First-principles data

C10H8BCl2N2 (space group P-1) by HSE06+D3(BJ) → calculated band gap 0.3 eV
Hf4Y3LaO14 (space group R-3m), (0001) biaxial strain, ε = -1.5% by r2SCAN → volume 13 Å³/atom
SrCuO2 (space group Cmmm) by SevenNet-l3i5 (machine-learned potential) → formation energy -1.7 eV/atom
NbMoRuIr5 (space group Pmm2) by PBEsol → formation energy -0.4 eV/atom
CdPb5Se3Te3 (space group P3m1), -4.5% biaxial strain parallel to (11-20), zero out-of-plane strain by r2SCAN → hole mass (harmonic mean over directions) 0.169 m_e, mean in-plane stress, positive in tension -6.348 GPa
AuPtSb2 (space group P-3m1) by MS2 → density of states within about 0.2 eV of the Fermi level 0.422 states/eV per atom, mean Fermi velocity 6.888 10⁵ m/s
NiCu2O2 (space group C2/c), 90° magnetic spiral by PBEsol → mean distance to the nearest neighbour 1.849 Å
Al4CoZnO8 (space group F-43m) by r2SCAN+rVV10 → volume 9 Å³/atom
InLuSr2Te4 (space group P2/m), 46% unlike-species pairs, P2/m ordering by PBE0 → calculated band gap 1.0 eV
SrS3 (space group Aea2), (001) biaxial strain, ε = -2.4% by r2SCAN → hole mass (harmonic mean over directions) 0.765 m_e, energy relative to the unstrained cell 5.141 meV/atom, mean in-plane stress, positive in tension -1.253 GPa
Ga2InNAsP (space group Pm), 67% unlike-species pairs, Pm ordering by r2SCAN → lattice constant a 6.589 Å, lattice constant b 3.801 Å, lattice constant c 9.299 Å, density 5.335 g/cm³, mean distance to the nearest neighbour 2.205 Å, β of the conventional cell 90.03 °
PbRhF6 (space group R-3m) by r2SCAN+rVV10 → net magnetic moment 0.1 μB/atom